transition-state theory on r²SCAN on r²SCAN+rVV10 geometries gives one N2 molecule in amorphous As2Se3 (remark: not checked against measurements; a learned potential made the glass; uncertain by an order of magnitude or more; a real film may be far more permeable; in some cells one of the path's saddles is unconfirmed, so the barrier may be too low, or a lower path may be missing, or the top is approximate, as no saddle converged, or what the saddle joins is unconfirmed, or the barrier is only a lower bound for its path) a log10 P (P in mol m⁻¹ s⁻¹ Pa⁻¹, dilute gas, 25 °C, median of 5 cells) of -35.7, a log10 P (P in mol m⁻¹ s⁻¹ Pa⁻¹, dilute gas, 200 °C, median of 5 cells) of -27.8 and a log10 P (P in mol m⁻¹ s⁻¹ Pa⁻¹, dilute gas, 400 °C, median of 5 cells) of -23.8. r²SCAN+rVV10 predicts that N/Rh(110) (single adatom) (remark: this method missed its lab check on barriers; the slab's magnetism may be an artefact) has a ΔE_hop, easy direction of 0.538 eV. ωB97M-V/C-PCM//B3LYP-D4 with no outer waters gives the aqueous half-reaction [WO2F2(OH)2]²⁻ + H⁺ + e⁻ ⇌ [WOF2(OH)3]²⁻ (remark: the same calculation in ωB97M-V/SMD missed its lab check) a standard half-cell reduction potential versus SHE of -0.53 V. ωB97X-D3(BJ) gives the gas-phase protolysis Si(CH3)(OH)3 + H2O → Si(OH)4 + CH4 a length of the reacting Si–C bond in the first reactant of 1.85 Å, a BO_Mayer(Si–C) of the reacting bond in reactant 1 of 1.15, a Hirshfeld charge of Si in the first reactant of 0.52 e, a r(H-O) for the reacting bond of reactant 2 of 0.96 Å and a H-O Mayer BO (reacting bond, reactant 2) of 1.00. DD-PBE0 on HSE06 geometries predicts that a Sn substitutional complexed with an Au substitutional in silicon-I (charge 0, spin 1/2, about Cs symmetry, nucleus: Si with 4 Si at 2.32 to 2.36 Å, 4.7 Å from the atom with the most spin, mean of 2 alike) (remark: the isotropic part lacks core polarization) has a ²⁹Si isotropic hf coupling (Axx + Ayy + Azz)/3 of -13.1 MHz and a ²⁹Si dipolar hyperfine coupling T (A∥ = a_iso + 2T) of -2.75 MHz. LAK on r²SCAN geometries gives 3C-SiC:V (F-43m, [V] = 1.5×10²¹ cm⁻³, 3.12% of Si sites) (periodic impurity array (q = 0), undoped r2SCAN latt. params., site sym. -42m, w/o SOC) (remark: not checked against measurements; another form is close in energy, and other methods may prefer it) a first moment of the minority-spin V d-derived conduction-band level, measured from the VBM of 3.52 eV, a lower edge of the minority-spin V d resonance in the conduction band relative to the valence band maximum of 2.75 eV, a top of the minority-spin V d level in the conduction band above the valence band edge of 4.45 eV, an occupancy f of the V-d level in the CB (minority spin) of 0.0 % and a share on V of the minority-spin V d level in the conduction band of 60 %. r²SCAN+rVV10 gives the band of the symmetric N-H stretch of weakly hydrogen-bonded NH2 bonded to Hf and Si (one mode per cell) at the reacting site before the step N-HfCl3* + NH3 → N-HfCl2(NH2)* + HCl (earlier: HfCl4 binds at N-H and loses Cl as HCl) on β-Si3N4(0001) with 6.0 NH2/nm² and 6.0 NH/nm² (1.5 nm² surface cell) a H···Cl/N H-bond length of 2.35 Å. HSE06 on r²SCAN geometries gives a Zn atom (bonded to 4 O; 3.20 Å from the defect) at interstitial H (charge -1; as H on metal; nearest metals In at 1.8 Å, Zn at 1.8 Å, Zn at 2.8 Å, Zn at 2.9 Å and Zn at 3.0 Å) in amorphous In-Zn oxide (In:Zn = 1:5) (remark: such values missed their lab check; a learned potential made the glass; usually not the lowest form at this charge) a ⁶⁷Zn NMR quadrupolar coupling parameter C_Q of -11.8 MHz. rev-vdW-DF2 gives an adlayer of atomic O on Al-terminated Ni2Al3(10-11) (1.21 nm² cell) (remark: the surface itself rearranges; lies above a mixture of thinner and denser layers in rev-vdW-DF2) a WF at 8.3 per nm² of 4.25 eV, a mean net charge per adsorbate from Bader analysis, coverage 8.3 per nm² of -1.73 e, a WF at 10.8 per nm² of 4.93 eV and a mean net charge per adsorbate from Bader analysis, coverage 10.8 per nm² of -1.70 e. r²SCAN+rVV10//rev-vdW-DF2 gives the elementary step SiH2I2* → SiHI2* + H* on CoSi(100) (Co/Si termination, Cl precoverage 8.5 nm⁻²) (supercell area of 1.17 nm²) (remark: the same calculation in rev-vdW-DF2 missed its lab check on clean surfaces' barriers; the layer rearranges into a higher form than its reference, and a lower one may exist; the slab's lower magnetic state isn't used; it binds differently on the clean surface; the clean surface's value is doubtful) a transition-state destabilization relative to the clean surface, both energies referenced to the gas (positive = less stable) of 3.18 eV. HISS gives a C adatom on the hollow site with a dangling bond and three Si back-bonds, near the SiO2 interface on polar 4H-SiC faces (model 3) (0.5 Å into the amorphous SiO2 from interface 1, the Si face, (0001), of 4H-SiC against SiO2, total charge 0, reaction: C-H → H in one of that atom's back bonds) (remark: one path at one site in one model; the same calculation in HSE06 missed its lab check) a barrier for the forward reaction of 4.24 eV, a reverse barrier of 0.33 eV and a reaction energy of 3.91 eV. r2SCAN gives H in an interstitial position complexed with an O substitutional on C in 4H-silicon carbide (h configuration on the C sublattice, M(q = +3) = 0 μ_B, M(q = +2) = 1 μ_B) (remark: one charge is never the lowest (negative U); the pair isn't bound at some charges; one vibration describes it poorly; such values missed their lab check) a S (q = +3, from the q = +2 geometry) of 17, an effective mode energy in charge state +3, one-dimensional +3/+2 configuration coordinate of 52 meV, a S (q = +2, from the q = +3 geometry) of 13 and an effective mode energy in charge state +2, one-dimensional +3/+2 configuration coordinate of 48 meV. r²SCAN ΔSCF on r²SCAN+rVV10 geometries predicts that a C atom (in C4F5; bonded to 2 F and C) of reacted hexafluorobutadiene (split into C4F5 (on Mg and O) and F (on Mg)) on bare MgO(100) (coverage 0.71 per nm²) (remark: its lab check passed, but had no case like this; other products may be lower; less sure, as electrons probably drifted into a level that the hole pulls down) has a C 1s binding energy (referenced to the vacuum level of the adsorbate-free surface, calibrated to one measured line) of 294.43 eV. rev-vdW-DF2 gives BF adsorbed on Ir(100) a q_ads (Bader) of 0.11 e, a work function shift on adsorption at 1 adsorbate per 1.19 nm² of 0.20 eV and a top harmonic vibrational frequency of the adsorbed species of 1189 cm-1. r2SCAN predicts that Re substituting for Ag at the (111) coherent twin boundary in cubic Ag (silver) (space group Fm-3m) (remark: this method missed its lab check) has a change in fault energy per 1% of sites, estimated for a dilute random solid solution of 1.9 mJ/m². PBEsol gives the A step (close-packed, with a square microfacet) on the Ti-ended (111) surface of TiN (space group Fm-3m) (unreconstructed, one layer high, from the vicinal (335) surface with terraces 9.5 Å wide, second lowest-energy edge termination in PBEsol at midway chemical potentials, whose least coordinated atom is Ti with 3 neighbours, with 0.33 more N atoms per period than the crystal and its terraces would have) a drop in ledge energy per repeat length on geometry optimization of 242 meV, a number of missing neighbors within 2.53 Å per step period, in excess of those of the terraces of 0.00, a translational period parallel to the ledge of 2.98 Å and a step height of 2.43 Å. DD-r²SCAN gives a Be substitutional on Al complexed with a Be substitutional on Al in zinc-blende aluminum arsenide (ground-state structure at each charge state q) (remark: the pair may not be bound; not checked against measurements) an E(-2/-1) - E_VBM of 0.54 eV, a pressure coefficient of ε(-1/-2) − EV of -5 meV/GPa and a pressure dependence of the (-1/-2) level depth below EC, d(EC − ET)/dP of -13 meV/GPa. ωB97M-V/SMD//B3LYP-D4 predicts that the aqueous cleavage of the Si-O bond of Si(SiH3)3-OH (a cluster model of silicon) by acid hydrolysis with H3O⁺ (3 additional explicit H₂O, etchant at 1 mol L⁻¹, associative reaction path) (remark: this method missed its lab check; probably too high, as the hydronium must stay beside the bond) has an electronic energy change on forming the reactant complex from the isolated reactants of -34.0 kJ mol⁻¹, an electronic energy change on forming the intermediate adduct from the isolated reactants of -3.1 kJ mol⁻¹ and a relative electronic energy of the product complex (separated reactants set to zero) of -33.7 kJ mol⁻¹. RPBE on r²SCAN geometries predicts that vacancy-mediated migration of Ni in cubic ZrC (zirconium carbide) (space group Fm-3m) (replacing zirconium, with a zirconium-site vacancy as its partner) (remark: not checked against measurements; a lower path may be missing; activation energies built on it missed their lab check) has a migration energy for three-dimensional diffusion of 4.57 eV and a highest saddle-point energy for solute jumps, relative to the most stable solute–vacancy pair of 3.62 eV. HISS gives an O vacancy in the interfacial region between Al2O3 and the In-terminated InP(001) substrate (1.1 Å into the amorphous Al2O3 from interface 1, the upper cation-terminated (001) face of InP against Al2O3, at a site bonded to 2 Al + 1 In) (remark: one site in one model; a lower structure may be missing; the same calculation in HSE06 missed its lab check) a Hubbard U of the defect level, U_eff, with q = +1 as the middle charge state of 0.28 eV. r²SCAN+rVV10 predicts that the band of the antisymmetric C-H stretch of CH3 bonded to C (4 modes per cell) at the reacting site after the step ZnEt2 → ZnEt* + Et* on bare Ru(0001) (1.0 nm² cell) (remark: such values missed their lab check in r2SCAN+rVV10; the product may have lower forms) has an ω_harm (lowest mode of the band) of 3040 cm-1 and an upper end of the band's harmonic frequency range of 3098 cm-1. r²SCAN with HSE06 band edges predicts that a Pt substitutional on Dy in bixbyite dysprosium oxide (24d Wyckoff site with 6 oxygen neighbors, average site–O distance 2.28 Å) (remark: spin-orbit coupling matters here, and is left out; less sure for a partly filled d or f shell; the carriers may be the host's own; a charge may not be stable; the host's gap may be too narrow) has an E(+2/+3) - E_VBM of 0.43 eV and an E_CBM - E(+2/+3) of 5.02 eV. PW6B95-D3(BJ)//ωB97X-D3(BJ) gives the reaction of GeCl2F2 with HF to form GeClF3 and HCl in the gas phase (remark: the same calculation in ωB97M-V missed its lab check on activation energies) a 298 K activation enthalpy for the singlet channel measured from the separated-reactant asymptote of 93.3 kJ mol⁻¹. RPBE ΔSCF on r²SCAN+rVV10 geometries predicts that a surface Co atom (bonded to 7 Si, and to I of the adsorbate; 0.6 Å below the adsorbate-free surface's top heavy atom) beside reacted TiI4 (split into I3Ti (on Co and Si) and I (on Co and Si)) on bare CoSi2(111), ending in a Si-Co-Si trilayer (coverage 0.91 per nm²) (remark: its lab check passed, but had no case like this; other products may be lower) has a binding energy offset of the cobalt 2p3/2 photoemission peak from the substrate's own peak of -0.20 eV. DD-PBE0 on HSE06 geometries gives Ir in an interstitial position in m-hafnium oxide (charge +2, spin 1/2, about Ci symmetry, nucleus: Hf with 7 O at 2.02 to 2.29 Å, 4.73 Å from the atom with the most spin, mean of 2 alike) a spin density integrated over the atom's Voronoi cell of 0.007 electrons. HSE06 on r²SCAN geometries predicts that a Ga atom (bonded to 4 O; 3.13 Å from the defect) at an O vacancy (charge 0; the missing O was bonded to 1 In and 2 Ga; nearest metals Ga at 1.5 Å, Ga at 1.6 Å, In at 2.3 Å, Zn at 2.9 Å and Zn at 2.9 Å) in amorphous In-Ga-Zn oxide (In:Ga:Zn = 1:2:1) (remark: such values missed their lab check; a learned potential made the glass) has a C_Q(⁷¹Ga) of -8.3 MHz. binary-encounter-Bethe (BEB) theory on G0W0 levels//ωB97X-D3(BJ) predicts that gaseous FeCl(CO) (name: carbonylchloroiron) (remark: not checked against measurements) has a total ionization cross section at an incident electron energy of 70 eV of 10.0 Å², a total ionization cross section at an incident electron energy of 100 eV of 10.1 Å², a total ionization cross section at an incident electron energy of 200 eV of 8.72 Å², a total ionization cross section at an incident electron energy of 500 eV of 5.54 Å² and a total ionization cross section at an incident electron energy of 1000 eV of 3.48 Å². rev-vdW-DF2 predicts that AlH3(N(CH3)3) adsorbed on Al-terminated Al3Ti(110) precovered with 6.4 I per nm² (supercell area of 1.4 nm²) (remark: an adsorbed state may be short-lived; the layer has a lower arrangement that the search missed) has a shortest Al_ads–Al_surf distance of 2.98 Å, a shortest interfacial H–Al bond, adsorbate H to surface Al of 1.76 Å, a shortest interfacial H–Ti bond, adsorbate H to surface Ti of 1.86 Å, an intramolecular Al–N bond length of the adsorbed species of 2.12 Å, an intramolecular C–N bond length of the adsorbed species of 1.49 Å and a maximum Al–H bond distance in the adsorbate of 1.87 Å. PBEsol ΔSCF on HSE06 geometries predicts that an O atom (bonded to 3 Zr at 2.04 to 2.48 Å and 1 Hf at 2.07 Å; 0.2 Å from the defect's centre; 2.7 Å into the amorphous Hf0.5Zr0.5O2 from the SiO2/Hf0.5Zr0.5O2 interface nearest the channel's lower face) at an O vacancy (charge +2; 2.8 Å into the amorphous Hf0.5Zr0.5O2 from the SiO2/Hf0.5Zr0.5O2 interface nearest the channel's lower face) in a stack of Hf0.5Zr0.5O2/SiO2/(001) Si heterostructure (remark: atoms' shifts narrowly missed their lab check; one small model of the interface; atoms move off their sites; the defect has rebonded away from its first site; a final state kept from drawing electrons into an empty level; includes this model's interface dipole) has an O 1s core-level shift relative to the mean binding energy inside the defect-free amorphous SiO2 on the channel's upper face of -0.70 eV, an initial-state part of the O 1s CLS referenced to the defect-free amorphous SiO2 mean line on the channel's upper face of 0.66 eV and a relaxation (final-state) component of the O 1s BE shift with respect to the mean line in the undefected amorphous SiO2 on the channel's upper face of -1.36 eV. CCSD(T)//ωB97X-D3(BJ) gives the gas-phase dissociation AlMe(acac) → AlMe + acac (acac: acetylacetonato) (remark: not checked against measurements) a BDE at 0 K of 4.01 eV. harmonic transition-state theory on rev-vdW-DF2 predicts that *MoOF4 → *MoF4 + *O on CH3*-precovered Mo(110), 7.1 CH3* nm⁻² (supercell area of 1.12 nm²) (remark: this method missed its lab check on clean surfaces' barriers; the layer rearranges into a higher form than its reference, and a lower one may exist; may be too fast, as any rise to the separated fragments isn't counted) has a log10 kf(200 °C) in s⁻¹ of 9.0, a log10 kf(300 °C) in s⁻¹ of 9.6 and a log10 kf(400 °C) in s⁻¹ of 10.0. RPBE on r²SCAN geometries gives dissolved Sn in TaN (space group P-6m2) (rich limits set by the pure elements or spontaneous vacancies, ignoring other compounds) (remark: not checked against measurements; this route is in doubt) a Ta-rich equilibrium activation enthalpy of interstitial diffusion, with its most stable site as the zero of energy of 13.16 eV and a N-rich equilibrium activation enthalpy of interstitial diffusion, with its most stable site as the zero of energy of 15.05 eV.